{"formula": "Be2PH2Cl3", "sg": "C2", "xc": "DFT-r2SCAN", "magnetic moment [Bohr magnetons per atom]": 0.00}
{"formula": "SbBr3", "sg": "P6_3/mmc, no. 194", "xc": "r2SCAN with spin-orbit coupling", "VB-edge spin splitting Δv from r2SCAN [meV]": 0.000, "Rashba parameter at the VBM (r2SCAN) [eV Å]": 0.00, "r2SCAN spin splitting at the conduction band minimum [meV]": 0.000, "Rashba parameter at the conduction band minimum (r2SCAN) [eV Å]": 0.00, "valley splitting energy at the top of the valence band with the r2SCAN meta-GGA [meV]": 0.000}
{"formula": "BaYIr4", "sg": "F-43m", "xc": "DFT-r2SCAN", "D_calc [g/cm3]": 14.50, "decomposition energy ΔEd (compound minus competing phases) [meV/atom]": 198, "cohesive energy [eV/atom]": 6.19, "DOS at the Fermi level [per eV per atom]": 1.05}
{"formula": "rubidium magnesium indium chloride (RbMg2InCl6)", "sg": "P2_1/m, no. 11", "xc": "HSE06+D3", "formation energy per atom [eV/atom]": -1.92}